Calculated properties

1. La2Au4Zn3Sn in P-4m2: r2SCAN meta-GGA per-atom electron population of the occupied La(5d) states 2.3, E_F-referenced center of mass of the occupied La 5d partial DOS -2.45 eV, per-atom electron population of the occupied La(4f) states 0.2, E_F-referenced center of mass of the occupied La 4f partial DOS -1.86 eV, per-atom electron population of the occupied Au(5d) states 9.7, E_F-referenced center of mass of the occupied Au 5d partial DOS -4.97 eV
2. EuCu(CO₃)₂ in C2/c: r2SCAN+U per-atom electron population of the occupied C(2p) states 1.4, E_F-referenced center of mass of the occupied C 2p partial DOS -7.79 eV, per-atom electron population of the occupied O(2p) states 4.7, E_F-referenced center of mass of the occupied O 2p partial DOS -4.99 eV
3. YCr₂Si₂C in P4/mmm: r2SCAN meta-GGA per-atom electron population of the occupied C(2p) states 3.2, E_F-referenced center of mass of the occupied C 2p partial DOS -4.43 eV
4. benitoite-type BaSi₄O₉: r2SCAN meta-GGA per-atom electron population of the occupied Ba(5p) states 5.9, normalized first moment of the occupied Ba 5p projected density of states about the VBM -10.59 eV, per-atom electron population of the occupied Si(3p) states 0.9, normalized first moment of the occupied Si 3p projected density of states about the VBM -5.25 eV, per-atom electron population of the occupied O(2p) states 5.2, normalized first moment of the occupied O 2p projected density of states about the VBM -3.20 eV
5. K₂LiBe₂F₇ in P4̄2₁m: r2SCAN meta-GGA per-atom electron population of the occupied K(3p) states 6.0, normalized first moment of the occupied K 3p projected density of states about the VBM -8.88 eV, per-atom electron population of the occupied F(2p) states 5.7, normalized first moment of the occupied F 2p projected density of states about the VBM -1.21 eV
6. CuGaZrSe₃ in Cmcm: r2SCAN meta-GGA per-atom electron population of the occupied Se(4p) states 4.6, normalized first moment of the occupied Se 4p projected density of states about the VBM -3.27 eV
7. CmTeF in P4/nmm: r2SCAN meta-GGA per-atom electron population of the occupied Te(5p) states 4.4, normalized first moment of the occupied Te 5p projected density of states about the VBM -2.11 eV, per-atom electron population of the occupied F(2p) states 5.5, normalized first moment of the occupied F 2p projected density of states about the VBM -6.73 eV
8. Rh₂ZrAl in P4/mmm: r2SCAN meta-GGA per-atom electron population of the occupied Rh(4d) states 8.4, E_F-referenced center of mass of the occupied Rh 4d partial DOS -2.99 eV, per-atom electron population of the occupied Zr(4d) states 2.9, E_F-referenced center of mass of the occupied Zr 4d partial DOS -2.68 eV, per-atom electron population of the occupied Al(3p) states 2.1, E_F-referenced center of mass of the occupied Al 3p partial DOS -3.97 eV
9. Ba₂PdHfO₆ in Fm3̄m: r2SCAN meta-GGA per-atom electron population of the occupied O(2p) states 5.1, normalized first moment of the occupied O 2p projected density of states about the VBM -2.14 eV
10. Sr4MgRh3O12 in Im-3m: r2SCAN meta-GGA per-atom electron population of the occupied Rh(4d) states 6.7, E_F-referenced center of mass of the occupied Rh 4d partial DOS -4.63 eV, per-atom electron population of the occupied O(2p) states 5.1, E_F-referenced center of mass of the occupied O 2p partial DOS -3.33 eV
11. CsUO₃F in P2₁/m: r2SCAN meta-GGA per-atom electron population of the occupied O(2p) states 4.5, normalized first moment of the occupied O 2p projected density of states about the VBM -2.28 eV, per-atom electron population of the occupied F(2p) states 5.6, normalized first moment of the occupied F 2p projected density of states about the VBM -3.11 eV
12. W₂TeSe₃ in P6̄m2: r2SCAN+rVV10 per-atom electron population of the occupied Se(4p) states 4.3, normalized first moment of the occupied Se 4p projected density of states about the VBM -4.00 eV